triclinic Pb5 Se6 Sn2 Te1 (P1) was studied in MGGAC, where its theoretical widest gap near the Fermi level equals 0.340 eV and its theoretical gap between filled and empty levels equals 0.340 eV.

Within PBEsol, the (001) surface of tetragonal Ca1 Ru4 Sn6 (I4̄2m) (slab thickness = 14.7 Å) is found to have a surface energy of 1.54 J/m2.

Within MS-B86bl, tetragonal Cr1 Pd8 (I4/mmm) is found to have a theoretical band gap of 0.00 eV.

Within PBEsol, orthorhombic Ge3 Mo1 Si1 W1 (Amm2) is found to have a density of states within about 0.4 eV of the Fermi level of 0.226 states/eV per atom.

The point defect Zn(Na) in rhombohedral Ag2 Bi1 Br6 Na1 (R3) (substituted fraction x = 1/4) was studied in r²SCAN, where its lattice constant a equals 7.205 Å, its lattice constant c equals 19.86 Å, its mean distance from the doped site to its 6 nearest neighbours equals 2.740 Å and its change in volume per atom equals -1.405 %.

Within r²SCAN, orthorhombic Ge1 Sc2 Zn3 (Fmmm) is found to have a density of 5.805 g/cm³, a mean distance to the nearest neighbour of 2.608 Å, a lattice constant a of 6.518 Å, a lattice constant b of 8.537 Å, a lattice constant c of 14.75 Å and a mean distance from Ge to its 3 nearest neighbours of 2.481 Å.

The neutral point defect V(Ga) (site 2 of 2) in trigonal Al3 Ga2 In1 P6 (P3m1) (periodic cell with 48 atoms) was studied in r²SCAN, where its mean outward shift of the defect site's first shell of neighbours equals -0.003 Å and its largest shift of a host atom equals 0.056 Å.

Within r²SCAN, the (110) surface of cubic Co1 Mn1 Rh1 Si1 (F4̄3m) (slab thickness = 8.1 Å) is found to have a density of states within about 0.2 eV of the Fermi level of 0.434 states/eV per atom, a spin polarisation near the Fermi level of 32.13 % and a largest spin moment on one atom of 3.948 μB.

tetragonal Al1 Sc1 Zr1 (I4mm) was studied in HISS, where its density of states within about 0.2 eV of the Fermi level equals 0.545 states/eV per atom and its mean Fermi velocity equals 4.566 10⁵ m/s.

The neutral point defect Nᵢ in trigonal Co2 Hf3 Zn3 (P31m) (periodic cell with 24 atoms) was studied in LDA, where its density of states within about 0.4 eV of the Fermi level equals 0.644 states/eV per atom.

Within vdW-DF3-opt1, monoclinic As1 Nb3 P3 Ta1 (Cm) is found to have a density of states within about 0.4 eV of the Fermi level of 0.256 states/eV per atom.

Within SG4, the (010) surface of monoclinic Se1 Te1 Zn2 (Cm) (slab thickness = 8.3 Å) is found to have an electron affinity of 3.51 eV.

Within HSE06, the neutral point defect V(C) (next to 6 Nb) in rhombohedral C3 Nb2 Zr2 (R3̄m) (periodic cell with 28 atoms) is found to have a density of states within about 0.4 eV of the Fermi level of 0.350 states/eV per atom.

Within HSE06, a neutral W-on-Mo antisite in a sheet of WMoSe2Te2 (36-atom cell) is found to have an electron affinity of 3.65 eV.

Ti substituting for In in β-InSe (P63/mmc) (1 in 16) was studied in rev-vdW-DF2 (remark: doubtful: the moment doesn't fit the electron count, so bands are partly filled on this k-mesh), where its net spin moment of the cell equals 0.786 μB and its largest spin moment on one atom equals 0.563 μB.

The (112̄0) surface of rhombohedral Cd3 Mg1 S2 Se2 (R3m) (slab thickness = 4.2 Å) was studied in r²SCAN, where its theoretical band gap equals 2.70 eV.

Within PBEsol, Na substituting for Ti in baddeleyite-type TiO2 (P21/c) (1 in 8) (remark: doubtful: the cell isn't fully relaxed) is found to have a net spin moment of the cell of 1 μB and a largest spin moment on one atom of 0.536 μB.

Within r2SCAN+rVV10, rhombohedral Mg1 Pb3 S2 Se2 (R3̄m) (remark: doubtful: it includes the strain energy of another functional's geometry) is found to have a formation energy of -0.89 eV/atom.

Within HSE06, the (100) surface of monoclinic Al1 Cs1 Te2 (C2/c) (slab thickness = 11.1 Å) is found to have a theoretical smallest direct gap of 2.704 eV.

Within r2SCAN-L, cubic Ag1 Sc1 Zn2 (Fm3̄m) is found to have a density of states within about 0.4 eV of the Fermi level of 0.388 states/eV per atom.

Within HSE06, tetragonal Cu6 Pt1 (I4/mmm) (remark: doubtful: it includes the strain energy of another functional's geometry) is found to have a formation energy of -0.05 eV/atom.

Within r²SCAN, Sn substituting for Ga in BaGa (I4/mmm) (3.12% Sn) (remark: doubtful: the cells may differ in a second way, such as a distortion that only some of them made, so their differences needn't come from the stated change) is found to have a density of states within about 0.4 eV of the Fermi level of 0.600 states/eV per atom.

Within PET-OMat-S (machine-learned potential), the point defect P(Ge) in trigonal Ge1 Si2 Sn1 (P3̄m1) (substituted fraction x = 1/8) is found to have a substitution energy of 0.33 eV.

Within PBEsol, a two-dimensional crystal of Ga2 S1 Se1 is found to have an electron affinity of 3.78 eV.